Simulation summary

DFT-HSE06 gives Co on Cd's site in wurtzite CdSe in P63mc a nearest-neighbour Co–Se distance, charge state 0 of 2.47 angstrom and an off-center distance of the Co dopant, charge state 0 of 0.02 angstrom.
DFT-HSE06 predicts that a F-on-O substitution next to a F-on-O substitution (F_{O}–F_{O}) in baddeleyite-type hafnium(IV) oxide (charge -1, spin 1/2, on the O site with 3 Hf at a mean 2.08 Å and the O site with 3 Hf at a mean 2.08 Å, about C1 symmetry, nucleus: F with 2 Hf at 2.16 to 2.17 Å, 1 F at 2.28 Å and 2 O at 2.44 to 2.47 Å, part of the defect, 2.96 Å from the atom with the most spin) (remark: in a test radical the isotropic part was over 25% off the all-electron value) has a ¹⁹F isotropic hyperfine interaction A_iso of 24.3 MHz and an axial component b of the fluorine-19 hyperfine interaction (A∥ = a_iso + 2b) of 5.78 MHz.